Computed values

BaCa2ScO4F (I4/mcm) / SevenNet-0 (machine-learned potential) / elastic modulus C<sub>44</sub>: 38.79 GPa / Poisson's ratio from the Hill-averaged bulk and shear moduli: 0.272 / speed of sound (longitudinal, polycrystalline): 5.751 km s⁻¹ / speed of sound (shear waves, polycrystal): 3.221 km s⁻¹ / Debye characteristic temperature from elastic data: 432.5 K
ordered Mg<sub>0.25</sub>Cd<sub>0.75</sub>S<sub>0.5</sub>Se<sub>0.5</sub> (R-3m, no. 166) / SevenNet-l3i5 (machine-learned potential) / elastic modulus C<sub>44</sub>: 25.94 GPa / Poisson's ratio from the Hill-averaged bulk and shear moduli: 0.322 / speed of sound (longitudinal, polycrystalline): 4.326 km s⁻¹ / speed of sound (shear waves, polycrystal): 2.216 km s⁻¹ / Debye characteristic temperature from elastic data: 265.4 K
CoIr<sub>2</sub>Mn<sub>4</sub> (R-3m, no. 166) / PET-OMat-S (machine-learned potential) / elastic modulus C<sub>44</sub>: 35.93 GPa / Poisson's ratio from the Hill-averaged bulk and shear moduli: 0.349 / speed of sound (longitudinal, polycrystalline): 4.302 km s⁻¹ / speed of sound (shear waves, polycrystal): 2.071 km s⁻¹ / Debye characteristic temperature from elastic data: 282.7 K
UKF<sub>6</sub> (R-3, no. 148) / PBEsol / elastic modulus C<sub>44</sub>: 4.19 GPa / largest single-site spin moment (m<sub>max</sub>): 0.839 μ_B / Poisson's ratio from the Hill-averaged bulk and shear moduli: 0.285 / speed of sound (longitudinal, polycrystalline): 2.005 km s⁻¹ / speed of sound (shear waves, polycrystal): 1.100 km s⁻¹ / Debye characteristic temperature from elastic data: 142.4 K
ordered PbS<sub>0.25</sub>Se<sub>0.5</sub>Te<sub>0.25</sub> (P4/mmm, no. 123) / MACE-MPA-0 (machine-learned potential) / elastic modulus C<sub>44</sub>: 12.07 GPa / Poisson's ratio from the Hill-averaged bulk and shear moduli: 0.294 / speed of sound (longitudinal, polycrystalline): 2.998 km s⁻¹ / speed of sound (shear waves, polycrystal): 1.618 km s⁻¹ / Debye characteristic temperature from elastic data: 171.2 K
SnIn<sub>2</sub>Cu<sub>2</sub>Sb (R3m, no. 160) / r2SCAN / elastic modulus C<sub>44</sub>: 20.88 GPa / Poisson's ratio from the Hill-averaged bulk and shear moduli: 0.375 / speed of sound (longitudinal, polycrystalline): 3.585 km s⁻¹ / speed of sound (shear waves, polycrystal): 1.604 km s⁻¹ / Debye characteristic temperature from elastic data: 193.0 K
ZnPb<sub>3</sub>STe<sub>3</sub> (R3m, no. 160) / PBEsol / elastic modulus C<sub>44</sub>: -0.12 GPa
PtRh<sub>2</sub>Y<sub>3</sub> (P4/mmm, no. 123), in the Sc<sub>3</sub>Rh<sub>2</sub>Pt lattice / PBEsol / elastic modulus C<sub>44</sub>: 77.46 GPa / Poisson's ratio from the Hill-averaged bulk and shear moduli: 0.415 / speed of sound (longitudinal, polycrystalline): 5.140 km s⁻¹ / speed of sound (shear waves, polycrystal): 1.959 km s⁻¹ / Debye characteristic temperature from elastic data: 259.5 K
ordered Hg<sub>0.4</sub>Cd<sub>0.6</sub>S<sub>0.2</sub>Se<sub>0.8</sub> (R3m, no. 160) / Stillinger-Weber (force field) / elastic modulus C<sub>44</sub>: 24.13 GPa / Poisson's ratio from the Hill-averaged bulk and shear moduli: 0.291 / speed of sound (longitudinal, polycrystalline): 3.712 km s⁻¹ / speed of sound (shear waves, polycrystal): 2.016 km s⁻¹ / Debye characteristic temperature from elastic data: 222.6 K
Ni<sub>4</sub>CoW<sub>3</sub> (P4/mmm, no. 123) / PET-OMat-S (machine-learned potential) / elastic modulus C<sub>44</sub>: 141.5 GPa / Poisson's ratio from the Hill-averaged bulk and shear moduli: 0.340 / speed of sound (longitudinal, polycrystalline): 4.913 km s⁻¹ / speed of sound (shear waves, polycrystal): 2.418 km s⁻¹ / Debye characteristic temperature from elastic data: 345.4 K
GaAl<sub>6</sub>ScAs<sub>8</sub> (P3m1, no. 156) / r2SCAN (remark: doubtful: the cell is unstable against strain in DFT) / elastic modulus C<sub>44</sub>: 10.62 GPa / Poisson's ratio from the Hill-averaged bulk and shear moduli: 0.344 / speed of sound (longitudinal, polycrystalline): 5.250 km s⁻¹ / speed of sound (shear waves, polycrystal): 2.560 km s⁻¹ / Debye characteristic temperature from elastic data: 298.9 K
ordered Cd<sub>0.25</sub>Mg<sub>0.75</sub>S<sub>0.625</sub>Te<sub>0.375</sub> (P3m1, no. 156) / PET-MAD-S 1.6 (machine-learned potential) / elastic modulus C<sub>44</sub>: 14.56 GPa / Poisson's ratio from the Hill-averaged bulk and shear moduli: 0.339 / speed of sound (longitudinal, polycrystalline): 4.492 km s⁻¹ / speed of sound (shear waves, polycrystal): 2.215 km s⁻¹ / Debye characteristic temperature from elastic data: 246.8 K